DFT results

Pu2BrCl3 in C2/m by r²SCAN+rVV10 -> minimum Pu–Cl interatomic distance 2.83 Å, minimum Pu–Br interatomic distance 3.04 Å
orthorhombic Ru6Zr5Hf in Immm by DFT (r2SCAN) -> minimum Hf–Ru interatomic distance 2.81 Å, minimum Zr–Ru interatomic distance 2.81 Å
LiAgP2S6 in C2/c by DFT (r2SCAN) -> minimum P–S interatomic distance 1.97 Å, minimum Ag–S interatomic distance 2.45 Å, minimum Li–S interatomic distance 2.52 Å
monoclinic Li3Cm(BO3)2 in P21/c by DFT (r2SCAN) -> minimum B–O interatomic distance 1.37 Å, minimum Li–O interatomic distance 1.87 Å, Cm–O nearest-neighbor distance 2.35 Å
monoclinic C14H8CuN4S2 in C2/c by r²SCAN+rVV10 -> minimum C–H interatomic distance 1.08 Å, minimum C–N interatomic distance 1.18 Å, first-neighbor distance r(C–C) 1.36 Å, minimum C–S interatomic distance 1.62 Å, minimum Cu–N interatomic distance 1.93 Å
orthorhombic Zn2CuHf in Cmcm by DFT (r2SCAN) -> minimum Cu–Zn interatomic distance 2.45 Å, minimum Hf–Cu interatomic distance 2.69 Å
orthorhombic Ag2EuGeSe4 in I222 by r²SCAN+rVV10 -> minimum Ge–Se interatomic distance 2.36 Å, minimum Ag–Se interatomic distance 2.60 Å, minimum Eu–Se interatomic distance 3.21 Å
RuPtP in F-43m by DFT (r2SCAN) -> minimum Pt–P interatomic distance 2.41 Å, minimum Ru–P interatomic distance 2.41 Å
η-Al2NiTi3O by DFT (r2SCAN) -> minimum Ti–O interatomic distance 2.11 Å, minimum Ni–Al interatomic distance 2.45 Å
YNi2Sn3 in I4/mmm by DFT (r2SCAN) -> minimum Ni–Sn interatomic distance 2.47 Å, minimum Y–Ni interatomic distance 3.17 Å
monoclinic Au3V4Ta2C3 in C2/c by DFT (r2SCAN) -> minimum V–C interatomic distance 2.02 Å, minimum Ta–C interatomic distance 2.14 Å, minimum V–Au interatomic distance 2.82 Å
tetragonal GaNa2BS4 in I-4 by DFT (r2SCAN) -> minimum B–S interatomic distance 1.94 Å, minimum Ga–S interatomic distance 2.28 Å, minimum Na–S interatomic distance 2.69 Å
orthorhombic W2TiSi6 in C222 by DFT (r2SCAN) -> first-neighbor distance r(Si–Si) 2.49 Å, minimum Ti–Si interatomic distance 2.54 Å, minimum W–Si interatomic distance 2.56 Å
orthorhombic Cu2Rh2LaB in Cmm2 by DFT (r2SCAN) -> minimum Rh–B interatomic distance 2.11 Å, minimum Cu–B interatomic distance 2.19 Å, first-neighbor distance r(Cu–Cu) 2.52 Å, minimum La–Rh interatomic distance 3.05 Å, minimum La–Cu interatomic distance 3.09 Å
AgZn4Ga in C2/m by DFT (r2SCAN) -> minimum Zn–Ga interatomic distance 2.63 Å, first-neighbor distance r(Zn–Zn) 2.63 Å, minimum Ag–Zn interatomic distance 2.66 Å
monoclinic ThSrCs2Se4 in P2/m by r²SCAN+rVV10 -> minimum Th–Se interatomic distance 2.89 Å, minimum Sr–Se interatomic distance 3.10 Å, minimum Cs–Se interatomic distance 3.54 Å